Calculated properties

| Compound | Space group | Case | Method | Calculated smallest direct gap [eV] | experimental value |
|---|---|---|---|---|---|
| wurtzite AlP | - | (11-20) surface plane, 11.6 Å slab | HSE06@PBE | 2.642 | bulk AlP (cubic, F-43m): smallest direct gap = 3.6 eV (4.2 K, at Γ point) |
| Pb3SSeTe | C2/m | (100) surface, 19.5 Å film | LDA | 0.460 | - |